DFT results

Pb3HfSn2O9 in Cmmm was studied in GGA-PBEsol, where its formation energy equals -1.86 eV/atom.
La2ScAlO6 in P4/mmm (at 4 GPa) was studied in GGA-PBE, where its unit-cell edge length a equals 5.504 Å, its c lattice constant equals 3.958 Å, its ρ_calc equals 6.174 g/cc and its average distance from each atom to its closest neighbor equals 2.074 Å.
Within r²SCAN, B20 PtGa is found to have a D(E) averaged from about 0.2 eV below to about 0.2 eV above E_F of 0.213 states/eV per atom and a melting point of 1077 K. When PtGa (P213) is measured, the melting point is 1104 °C.
Gd2AuSn4 in P-4m2 (uniaxial strain ε = +2.4% along [100]) was studied in GGA-PBE, where its D(E) averaged from about 0.2 eV below to about 0.2 eV above E_F equals 0.537 states/eV per atom, its spin polarisation in the vicinity of the Fermi level equals -20.92 % and its maximum atom-resolved spin moment equals 6.963 μB.
Within rev-vdW-DF2, MgZnAsCl in P3m1 is found to have a calculated E_g of 0.00 eV.
Mn2Sb2Te5 in P-3m1 (ISPIN = 1) was studied in r²SCAN (remark: doubtful: it includes the strain energy of another functional's geometry), where its ΔE vs. FM start equals 2736 meV per Mn atom.
B1 SrTe ((001) in-plane biaxial strain of -0.8%) was studied in PBEsol+SOC, where its harmonic average of the effective mass of holes over crystal directions equals 0.288 m_0.
Within GGA-PBE, NiRu3Al3 in Cm (lattice fixed to that of NiCu3Al3) is found to have a D(E) averaged from about 0.2 eV below to about 0.2 eV above E_F of 0.684 states/eV per atom.
Within r²SCAN+rVV10, Pd3Co3GeSi2 in P-6 (remark: doubtful: it includes the strain energy of another functional's geometry) is found to have a formation energy of -0.40 eV/atom.
Within GGA-PBEsol, Pt2Si in P63/mmc is found to have a D(E) averaged from about 0.2 eV below to about 0.2 eV above E_F of 0.410 states/eV per atom.
NbP in Fm-3m was studied in r²SCAN, where its D(E) averaged from about 0.2 eV below to about 0.2 eV above E_F equals 0.690 states/eV per atom and its Fermi-surface average of v_F equals 7.349 10⁵ m/s.
ordered Mg0.5Cd0.5Te in R3m ((0001) in-plane biaxial strain of -0.75%) was studied in HSE, where its calculated smallest direct gap equals 2.198 eV.